DFT results

CaCdAsBr (P-6m2), (11-20) surface, 7.2 Å film
functional: HSE06
computed bandgap: 2.5 eV

trigonal ZnMnSe₂ (P3m1), (11-20) surface plane, 8.1 Å thick
functional: PBE
remark: doubtful: it includes the strain energy of another functional's geometry
surface formation energy: 0.3 J m-2

cubic barium stannate, neutral barium vacancy, supercell size: 40 atoms, reference: pure elements
functional: PBEsol
E_f: 8.9 eV

Ga2AlAs3 (P3m1), neutral As vacancy (next to 1 Al and 3 Ga), 24-atom cell
functional: PBE0
remark: doubtful
net spin magnetic moment per cell: 0.000 μ_B
maximum spin magnetic moment on a single atom: 0.000 μ_B

Ga2TeSe (P3m1), Sb substituting for Se (site 3 of 4), 1 in 12
functional: PBE+D3(BJ)
remark: doubtful
net spin magnetic moment per cell: 0.118 μ_B
maximum spin magnetic moment on a single atom: 0.019 μ_B

orthorhombic Cd₃SeS₂ (Cmc2₁)
functional: r²SCAN
lattice parameter along the a axis: 12.68 Å
lattice parameter b: 7.315 Å
cell parameter along the c axis: 6.875 Å
ρ_calc: 5.003 g/cm^3
average distance from each atom to its closest neighbor: 2.566 Å
shortest interatomic distance d_min: 2.548 Å

TaTi3Si4 (Fmmm)
functional: PW91
density of states within about 0.4 eV of the Fermi energy: 0.605 states/eV per atom
ΔE_mix vs. Cmmm TiSi and Cmmm TaSi: 3.273 meV/atom

HfTi7Si8 (Pm), neutral Ti vacancy (site 2 of 7), 32-atom cell, from the pure elements
functional: r²SCAN
E_f: 3.4 eV